DFT results

According to r²SCAN, tetragonal Ba₃MgO₄ [#129] has a density of 5.59 g/cm³, an energy above competing phases of 37 meV/atom and a cohesive energy of 5.17 eV/atom.

In experiments on MnCl2 (C19, R-3m), the density is 2.977 g/cm³. In experiments on MnCl2 (R-3m), the cohesive energy is 240.4 kcal/mol. At the r2SCAN+rVV10 level, orthorhombic manganese(II) chloride [#58] shows a density of 3.22 g/cm³ and a cohesive energy of 3.69 eV/atom.

According to r2SCAN+rVV10, monoclinic Cd₄Hg₂Te₇Tl₂ [#8] has a density of 6.96 g/cm³, an energy above competing phases of 27 meV/atom and a cohesive energy of 2.30 eV/atom.

According to r2SCAN+U+rVV10, orthorhombic O₆Sn₂V [#60] has a density of 6.41 g/cm³ and an energy above competing phases of 38 meV/atom.

According to r²SCAN, tetragonal B₄Be₄H₂₁Li [#81] has a density of 0.56 g/cm³, an energy above competing phases of 12 meV/atom and a cohesive energy of 3.18 eV/atom.

At the r²SCAN level, rhombohedral Be₁₇Mo₂ [#166] shows a density of 3.54 g/cm³, an energy above competing phases of 9 meV/atom, a cohesive energy of 4.14 eV/atom and a states at Fermi level of 0.30 per eV per atom.

According to r2SCAN+rVV10, orthorhombic Fe₂NbSb [#31] has a density of 8.60 g/cm³, an energy above competing phases of 257 meV/atom, a cohesive energy of 4.80 eV/atom and a states at Fermi level of 0.51 per eV per atom.

According to GGA-PBEsol, hexagonal NiPW [#189] has a density of 12.55 g/cm³, an energy above competing phases of 2 meV/atom and a states at Fermi level of 0.78 per eV per atom.

At the r²SCAN level, monoclinic AuMnNbSiSn [#12] shows a density of 9.22 g/cm³, an energy above competing phases of 62 meV/atom, a cohesive energy of 4.56 eV/atom and a states at Fermi level of 0.36 per eV per atom.

According to r²SCAN, Ga3ZrO6 [P21/c] has a density of 5.95 g/cm³, an energy above competing phases of 46 meV/atom and a cohesive energy of 5.60 eV/atom.

At the r²SCAN level, monoclinic Ag₄NiPa [#11] shows a density of 11.20 g/cm³, an energy above competing phases of 131 meV/atom, a cohesive energy of 3.73 eV/atom and a states at Fermi level of 0.64 per eV per atom.

According to r²SCAN, WSi3 [P42/mnm] has a density of 6.40 g/cm³, an energy above competing phases of 464 meV/atom, a cohesive energy of 5.26 eV/atom and a states at Fermi level of 0.40 per eV per atom.

At the r2SCAN+rVV10 level, monoclinic BiO₅Sc₂ [#7] shows a density of 6.22 g/cm³, an energy above competing phases of 49 meV/atom and a cohesive energy of 5.99 eV/atom.

According to r²SCAN, monoclinic HfN₃Ta [#12] has a density of 9.58 g/cm³, an energy above competing phases of 58 meV/atom and a cohesive energy of 7.23 eV/atom.

According to r2SCAN+rVV10, Ru2InSb5 [Pmn21] has a density of 8.20 g/cm³, an energy above competing phases of 142 meV/atom, a cohesive energy of 3.88 eV/atom and a states at Fermi level of 0.23 per eV per atom.

According to r²SCAN, Cs2Ag2ZnBi2 [C2/m] has a density of 5.58 g/cm³ and a cohesive energy of 2.11 eV/atom.

At the r2SCAN+rVV10 level, orthorhombic BeGe₂P₂ [#52] shows a density of 3.79 g/cm³, an energy above competing phases of 72 meV/atom and a cohesive energy of 4.02 eV/atom.

According to r2SCAN+rVV10, orthorhombic BiLaPdS₅ [#26] has a density of 6.06 g/cm³, an energy above competing phases of 77 meV/atom, a cohesive energy of 4.33 eV/atom and a states at Fermi level of 0.02 per eV per atom.

At the r²SCAN level, hexagonal BBe₂SiZr₂ [#189] shows a density of 5.04 g/cm³, a cohesive energy of 5.67 eV/atom and a states at Fermi level of 0.29 per eV per atom.

At the r²SCAN level, orthorhombic HO₆Rh₃ [#31] shows a density of 7.11 g/cm³, a cohesive energy of 4.54 eV/atom and a states at Fermi level of 0.172 per eV per atom.

According to r²SCAN, cubic GaIr₂Mn [#225] has a density of 15.25 g/cm³, an energy above competing phases of -15 meV/atom, a cohesive energy of 5.58 eV/atom and a states at Fermi level of 0.43 per eV per atom.

According to r2SCAN+rVV10, monoclinic Se₆SiZr₂ [#14] has a density of 4.87 g/cm³, an energy above competing phases of 5 meV/atom and a cohesive energy of 4.88 eV/atom.

According to r2SCAN+rVV10, monoclinic AsIrO₅ [#15] has a density of 6.56 g/cm³, an energy above competing phases of 82 meV/atom, a cohesive energy of 4.53 eV/atom and a states at Fermi level of 0.17 per eV per atom.

At the r²SCAN level, CaBi2SiO6 [P21/c] shows a density of 6.67 g/cm³ and a cohesive energy of 5.11 eV/atom.

According to r2SCAN+rVV10, triclinic MnS₆SiW [#1] has a density of 4.63 g/cm³, an energy above competing phases of 151 meV/atom, a cohesive energy of 4.58 eV/atom and a states at Fermi level of 0.12 per eV per atom.

According to r2SCAN+rVV10, In2GeSe5 [P21/c] has a density of 4.30 g/cm³, an energy above competing phases of 54 meV/atom and a cohesive energy of 3.34 eV/atom.

Experimentally, CuFeSe2 (eskebornite, Pm-3m) has a density of 5.44 g/cm³ (calculated from X-ray cell). According to r2SCAN+rVV10, triclinic copper iron selenide [#1] has a density of 5.53 g/cm³, an energy above competing phases of 43 meV/atom and a cohesive energy of 3.94 eV/atom.

According to r2SCAN+rVV10, tetragonal AgBiO₄Ru [#129] has a density of 9.07 g/cm³, an energy above competing phases of 218 meV/atom, a cohesive energy of 4.27 eV/atom and a states at Fermi level of 0.39 per eV per atom.

At the r²SCAN level, MgRu [P63/mmc] shows a density of 6.05 g/cm³, an energy above competing phases of 289 meV/atom, a cohesive energy of 3.83 eV/atom and a states at Fermi level of 0.65 per eV per atom.

In experiments on FeF3 (D0_12, R-3c), the density is 3.52 g/cm³. At the r2SCAN+U level, tetragonal iron(III) fluoride [#141] shows a density of 3.39 g/cm³ and an energy above competing phases of 156 meV/atom.

At the r2SCAN+rVV10 level, orthorhombic MoSe [#62] shows a density of 8.78 g/cm³, an energy above competing phases of 395 meV/atom, a cohesive energy of 4.52 eV/atom and a states at Fermi level of 0.68 per eV per atom.

According to r2SCAN+rVV10, rhombohedral Co₂Se₃Zr [#166] has a density of 6.19 g/cm³, an energy above competing phases of 230 meV/atom, a cohesive energy of 4.67 eV/atom and a states at Fermi level of 0.50 per eV per atom.